## Ti₃VO₆ (Pm)
HSE06 results
DOS near EF (about ±0.4 eV): 0.087 states/eV per atom
near-EF spin polarization: -79.99 %
highest spin moment of any atom: 1.780 Bohr magnetons

## Y4As2PSb (Cmmm)
BLYP results
DOS near EF (about ±0.4 eV): 0.134 states/eV per atom

## Ca₃Pt₄Zn₇ (P1̄), Ta substituting for Ca (18-fold site), 1 of 6 replaced
mBEEF results
DOS near EF (about ±0.4 eV): 0.381 states/eV per atom

## CsGdS₂ (P6₃/mmc), neutral vacant Cs site, 32-site supercell, all Δμ = 0 relative to the elemental phases
r²SCAN results
defect formation energy: 3.46 eV

## V₇Ir (Im3̄m)
r²SCAN results
DOS near EF (about ±0.4 eV): 1.141 states/eV per atom

## ζ′-Au₅Sn, In substituting for Au (next to 10 Au and 2 Sn), 1 of 20 replaced
r²SCAN+SOC results
remark: doubtful: it includes the strain energy of another functional's geometry
substitution energy E_sub: -0.42 eV

## Sr₂RuFeO₆ (C2/m)
M08-SO results
computed width of the largest electronic gap close to EF: 5.023 eV
computed E_gap (HOMO-LUMO): 5.023 eV
highest spin moment of any atom: 4.339 Bohr magnetons

## Cu₂HgSnSeS₃ (Cm)
BEEF-vdW results
remark: doubtful: it includes the strain energy of another functional's geometry
enthalpy of formation: -0.28 eV per atom

## FeGe11N12O6 (P1)
HSE06 results
computed width of the largest electronic gap close to EF: 2.073 eV
computed E_gap (HOMO-LUMO): 1.242 eV
highest spin moment of any atom: 3.694 Bohr magnetons

## YScCu₂O₄ (P3̄m1)
r²SCAN results
enthalpy of formation: -2.56 eV per atom

## Hf₂ZrN₄ (Cmcm)
GGA-PBEsol results
enthalpy of formation: -1.82 eV per atom

## InGa₄AlP₆ (Pmm2), Sn substituting for Ga (site 2 of 4), 1 of 8 replaced
SCAN+rVV10 results
computed width of the largest electronic gap close to EF: 1.432 eV
computed E_gap (HOMO-LUMO): 0.000 eV

## Ti₂MoIr₃Si₃ (Amm2)
r²SCAN results
DOS near EF (about ±0.4 eV): 0.659 states/eV per atom

## FeAl5 (Pmma), (001) surface, 13.9 Å film
LDA results
computed bandgap energy: 0.00 eV

## Ge5Si9C2 (Pmm2), neutral Ge vacancy (next to 2 C and 2 Si), 32-atom cell, from the pure elements
HSE06 results
remark: doubtful: it includes the strain energy of another functional's geometry
defect formation energy: 3.12 eV

## Ti₂PtNi₂(100) surface (P4/mbm), 10.1 Å slab
GGA-PBEsol results
WF: 3.99 eV

## MgHfO₃ (R3̄)
HSEsol results
me*: 1.86 m_0

## Bi₂Sb₄Se₉ (P1̄)
PET-OMat-S+D3(BJ) (machine-learned potential) results
enthalpy of formation: -0.32 eV per atom

## Ta₆Nb (R3̄), neutral vacant Nb site, 35-site supercell
r²SCAN results
mean radial displacement of the defect's first coordination shell (positive outward): -0.136 Å
greatest distance moved by any host atom: 0.143 Å

## ordered InP₀.₃₇₅As₀.₆₂₅ (R3m), neutral vacant As site (site 5 of 5), 48-site supercell
r²SCAN results
remark: doubtful
total spin magnetic moment of the cell: 0.333 Bohr magnetons
highest spin moment of any atom: 0.045 Bohr magnetons

## SrZrPt₂, (110)-cut slab, around 10 Å in thickness, indices relative to the ordered structure's axes, outermost Sr exchanged for La
r²SCAN results
DOS near EF (about ±0.2 eV): 0.512 states/eV per atom

## Ti₂AlC (R3̄m)
vdW-DF-C09 results
DOS near EF (about ±0.4 eV): 0.444 states/eV per atom

## Ni₄Co₈PdPt₃ (P3m1)
HSE06 results
enthalpy of formation: -0.20 eV per atom

## CdAl₂SnO₆ (P3̄m1), Bi substituting for Cd, 1 of 4 replaced
PET-OMat-S (machine-learned potential) results
substitution energy E_sub: -0.22 eV

## Ti₂NbIn(001) surface (Cmcm), 4.7 Å slab
AM05 results
remark: doubtful: the cells may differ in a second way, such as a distortion that only some of them made, so their differences needn't come from the stated change
DOS near EF (about ±0.2 eV): 1.309 states/eV per atom

## Ti2Ni3Si4 (Cmce), (110) surface, 9.4 Å film
GGA-PBEsol results
DOS near EF (about ±0.2 eV): 0.463 states/eV per atom

## TiPt7 (C2/m)
HSE06 results
DOS near EF (about ±0.4 eV): 0.594 states/eV per atom

## ZrSi2O6 (C2/c)
rigid-ion Morse (force field) results
remark: without LO-TO splitting
maximum zone-center phonon frequency (no LO-TO splitting): 1032 cm^-1

## KNaPdAs₂ (Cmcm)
r²SCAN0 results
computed bandgap energy: 2.13 eV

## YAg₈ (I4/mmm)
PET-OMat-S (machine-learned potential) results
V/N: 19.1 Å³ per atom

## Ti₄MoC₄N (R3̄m), neutral native N interstitial, 40-site supercell, all Δμ = 0 relative to the elemental phases
PET-MAD-S 1.6 (machine-learned potential) results
defect formation energy: 3.10 eV

## In3AlP3Sb (Cm), neutral H interstitial, 32-atom cell
r²SCAN results
greatest distance moved by any host atom: 0.782 Å